Computed values

Formula & Space group & Case & Method & Remark & Result \\
\hline
MgZr4Cu & #123 & neutral Zr on the Cu site, 24-atom host supercell, chemical potentials taken from the elemental phases & GGA-PBEsol & - & formation energy 1.57 eV \\
Ti2CuNiAl10 & #6 & - & SevenNet-0 (machine-learned potential) & - & bulk elastic modulus 72 GPa \\
Sr2Ca2MgCdP4 & #8 & - & GGA-PBEsol & - & bulk elastic modulus 49 GPa \\
Nb2WMo2S10 & - & two-dimensional crystal & r2SCAN+D3(BJ)-ATM & - & calculated largest energy gap near the Fermi level 1.225 eV; calculated energy gap between occupied and unoccupied states 0.000 eV \\
InGeGaTe3(11-20) surface & #156 & film 8.4 angstroms in thickness & GGA-PBEsol & - & γ_surf 0.27 J/m2 \\
CoAl5 & I4/mcm & Fe substituting for Co, 1 in 4 & GGA-PBEsol & - & unit-cell parameter a 6.204 Å; unit cell dimension c 9.525 Å; mean distance between the dopant and its 10 nearest neighbours 2.501 Å; atomic volume change ΔΩ/Ω0 0.201 % \\
Y2InSn2(1 0 0) surface & #127 & film 15.4 angstroms in thickness & r2SCAN+D3(BJ)-ATM & - & calculated band gap 0.00 eV \\
Ga2Al3N3P2 & #160 & Mg replacing Al (next to 1 N), 1 in every 12 substituted & GGA-PBEsol & - & DOS near EF (about ±0.4 eV) 0.119 states/eV per atom \\
TiNbMo4Ru2(11-20) surface & #166 & film 6.6 angstroms in thickness & HISS & doubtful: it includes the strain energy of another functional's geometry & γ_surf 2.87 J/m2 \\
Sn3Ge3Si & P1 & neutral Ge vacancy (site 1 of 6), 42-atom cell & HSE06 hybrid DFT & - & DOS near EF (about ±0.4 eV) 0.141 states/eV per atom \\
B2NP(11-20) surface & #160 & film 5.8 angstroms in thickness & HSE06 hybrid DFT & - & calculated lowest direct bandgap 1.757 eV \\
RuNi3Cu2 & P3m1 & (11-20) surface, 6.3 Å film & HISS & doubtful: it includes the strain energy of another functional's geometry & γ_surf 1.56 J/m2 \\
Rh3Al4 & R-3m & neutral Al vacancy (13-fold site), 28-atom cell & GGA-PBEsol & - & DOS near EF (about ±0.4 eV) 0.444 states/eV per atom \\
hexagonal tungsten carbide & - & - & r2SCAN-L & - & DOS near EF (about ±0.4 eV) 0.154 states/eV per atom \\
Ir4CoAl5 & P4/mmm & (110) surface, 8.4 Å film & r2SCAN meta-GGA & doubtful & largest local magnetic moment (spin contribution) 1.213 Bohr magnetons \\
Pd5Zn & #189 & - & GGA-PBEsol & - & stiffness matrix element C33 281.1 GPa; stiffness matrix element C44 43.30 GPa; Voigt-Reuss-Hill Poisson ratio ν_VRH 0.374; speed of sound (longitudinal, polycrystalline) 4.744 km s⁻¹; aggregate shear-wave velocity VS 2.125 km s⁻¹; Debye temperature (elastic) 293.5 K \\
Fe5Co3Pd2 & C2/m & - & r2SCAN meta-GGA & - & net magnetic moment μ 2.10 μB per atom \\
MgGa2 & P63/mmc & - & GGA-PBEsol & - & calculated band gap 0.00 eV \\
Ca2MgPt2 & #71 & - & HSEsol & - & calculated band gap 0.00 eV \\
BaMgAl2Si(0 1 0) surface & #44 & film 9.2 angstroms in thickness & rev-vdW-DF2 & doubtful & DOS near EF (about ±0.2 eV) 0.611 states/eV per atom \\
Ga2Si2O7 & #12 & neutral Si on the Ga site, 33-atom host supercell, chemical potentials taken from the elemental phases & DFT-LDA & doubtful: it includes the strain energy of another functional's geometry & formation energy -0.18 eV \\
HgZn2Se3(0 1 0) surface & #9 & film 12.3 angstroms in thickness & r2SCAN meta-GGA & - & calculated band gap 1.45 eV \\
Cd4ZnSeTe4(1 0 0) surface & #119 & film 6.7 angstroms in thickness & PET-MAD-S 1.6+D3(BJ) (machine-learned potential) & - & γ_surf 0.45 J/m2 \\
Sc3SiC & #221 & - & GGA-PBEsol & - & DOS near EF (about ±0.4 eV) 0.421 states/eV per atom; Hill-averaged shear modulus GH 93.00 GPa; polycrystalline Young's modulus (Hill) 220.1 GPa; stiffness matrix element C11 273.3 GPa; stiffness matrix element C12 37.03 GPa; stiffness matrix element C44 79.20 GPa \\
Ti4Ni2P3 & #38 & neutral Ti vacancy defect (site 2 of 3), cell size N_atoms = 36 & HSEsol & - & DOS near EF (about ±0.4 eV) 0.407 states/eV per atom \\
MgTaGe & #129 & - & HSE06 hybrid DFT & - & calculated band gap 0.00 eV \\
SrMgZnGe2(1 0 0) surface & #119 & film 6.6 angstroms in thickness & r2SCAN+SOC & doubtful & DOS near EF (about ±0.2 eV) 0.436 states/eV per atom \\
Cs2SrMgBi2 & #115 & - & vdW-DF3-opt1 & - & calculated largest energy gap near the Fermi level 0.518 eV; calculated energy gap between occupied and unoccupied states 0.518 eV \\
NbW3S5Te3 & #156 & As replacing S (site 3 of 5), 1 in every 15 substituted & rVV10 & - & ΔE_sub 1.54 eV \\
Cr4InAlC2 & #187 & neutral Cr on the In site, cell size N_atoms = 32 & HSEsol & - & DOS near EF (about ±0.4 eV) 0.223 states/eV per atom; spin polarisation near the Fermi level -3.78 %; total magnetic moment per cell 33.53 Bohr magnetons; largest local magnetic moment (spin contribution) 3.841 Bohr magnetons \\
Pd20Ag3Au & #139 & - & HSE03 & - & DOS near EF (about ±0.4 eV) 1.042 states/eV per atom \\
Al5P4Sb & Cm & (010) surface, 5.9 Å film & GGA-PBEsol & - & electron affinity χ 5.21 eV \\